Computed values

Al2 O7 Rb2 Sb2 (#164), $\mathrm{Cl_{O}}$ (5-fold site), 1 out of 14
functional: optB86b-vdW
net spin magnetisation per cell: 1 Bohr magnetons
maximum local spin moment: 0.284 Bohr magnetons

Co2 Cu2 Ni1(110) slab (#107), thickness t = 5.2 Å
functional: HISS
calculated VBM–CBM gap: 0.00 eV

Ta2AlC MAX phase (P63/mmc), As substituting for Al, 1 in 8
functional: rVV10
remark: doubtful: it includes the strain energy of another functional's geometry
substitution energy: 1.20 eV

Na2AgAsS4 (I-4), (100) surface, 10.5 Å film
functional: r2SCAN+rVV10
valence band maximum below the vacuum level: 5.82 eV